Simulation summary

[AK13] K2Li2SeTe (P4mm, #99), Bi at the Te position, on 1 of 4 sublattice sites: calculated widest gap near the Fermi level = 3.846 eV, calculated gap between filled and empty levels = 0.000 eV